First-principles data

Task: estimate the HSEsol result for AuLaS2 (Pbcm).
Answer: calculated widest gap near the Fermi level 2.022 eV and calculated gap between filled and empty levels 2.022 eV

Task: estimate the PBEsol+SOC result for the (010) surface of Na2CrF4 (P21/c) (14.0 Å film).
Answer: magnetic moment 0.6 μB per atom

Task: estimate the MACE-MPA-0 (machine-learned potential) result for Sr5Ba3S8 (Amm2).
Answer: shear modulus (Hill average) 23.38 GPa, Young's modulus (Hill average) 59.45 GPa, highest zone-centre vibration of the computed cell 260.1 cm⁻¹, energy of mixing from BaS and SrS in the P63/mmc structure 25.81 meV/atom, Poisson's ratio (Hill average) 0.272 and longitudinal speed of sound in a polycrystal 4.418 km/s

Task: estimate the rev-vdW-DF2 result for a sheet of WMoS2Se2 (Pmc21) (1 layer).
Answer: formation energy -0.7 eV per atom

Task: estimate the rVV10 result for a 2D form of ZrHfSSe3 (Cm) (1-layer).
Answer: ionization energy 5.8 eV

Q: What does GGA-PBEsol give for P substituting for O (site 3 of 3) in MgSeO4 (Pnma) (1 in 32)?
A: The net spin moment of the cell is 1 μB and the largest spin moment on one atom is 0.384 μB.

Q: What does DFT-LDA give for Se_S (site 2 of 2) in InSc3S6 (R3) (1 out of 24) (remark: doubtful: it includes the strain energy of another functional's geometry)?
A: The substitution energy is 0.6 eV.

Task: estimate the DFT-LDA result for Cu2Sb3(10-11) (R-3c) (slab thickness = 11.2 Å).
Answer: surface energy 0.9 J/m²

Task: estimate the GGA-PBEsol result for Ni3Pd2PtFe4(110) (P4mm) (slab thickness = 5.5 Å).
Answer: magnetic moment 1.5 μB per atom

Task: estimate the GGA-PBEsol result for NbZr3C2N2(11-20) (P-6m2) (slab thickness = 4.8 Å).
Answer: density of states within about 0.2 eV of the Fermi level 0.682 states/eV per atom

Task: estimate the r2SCAN+rVV10 result for a neutral Cs vacancy in Cs2TiSb2 (Ibam) (30-atom cell).
Answer: calculated widest gap near the Fermi level 0.343 eV and calculated gap between filled and empty levels 0.000 eV

Q: What does HISS give for the (010) surface of NbPtSi (Pnma) (7.6 Å film)?
A: The calculated band gap is 0.0 eV.

Q: What does GW (G0W0@r2SCAN) give for MnTl2Br6 (Fm-3m)?
A: The calculated band gap is 1.7 eV.

Task: estimate the r²SCAN result for V_Ga⁰ (next to 4 As) in Ga3InNAs3 (Pm) (32-atom supercell, referenced to the pure elements).
Answer: formation energy 1.9 eV

Q: What does r²SCAN give for V_In⁰ (site 1 of 2) in SnIn3Pd12 (P4/mmm) (32-atom supercell)?
A: The mean outward shift of the defect site's first shell of neighbours is -0.041 Å and the largest shift of a host atom is 0.081 Å.

Task: estimate the rev-vdW-DF2 result for a neutral Sb-on-Ge antisite in Sr5Ge2Sb (Fmmm) (32-atom cell, from the pure elements) (remark: doubtful: it includes the strain energy of another functional's geometry).
Answer: formation energy -0.6 eV